reaction Mo(C6H6)2* → Mo(cyclo[CCHCHCHCHCH])(C6H6)* + H* on Mo(110) precovered with 4.6 H per nm², supercell area of 1.75 nm² by harmonic transition-state theory on r²SCAN+rVV10//rev-vdW-DF2 (remark: the same calculation in rev-vdW-DF2 missed its lab check on clean surfaces' barriers; may be too fast, as any rise to the separated fragments isn't counted) -> log10 of the rate constant of the forward reaction in s⁻¹ at 200 °C 6.2, log10 of the rate constant of the forward reaction in s⁻¹ at 300 °C 7.4, log10 of the rate constant of the forward reaction in s⁻¹ at 400 °C 8.2